near-interface V_O, a-Al₂O₃ on bixbyite In₂O₃(001), site with 3 Al and 1 In neighbors in amorphous Al₂O₃, 1.1 Å away from interface 2
functional: HSE06
remark: one site in one model; a nearby site is lower; a lower state of another sort isn't counted; not converged with the cell's size; a charge may be bound only by the small cell; a lower structure may be missing; this method missed its lab check
Hubbard U of the defect level, U_eff, with q = +1 as the middle charge state: -1.01 eV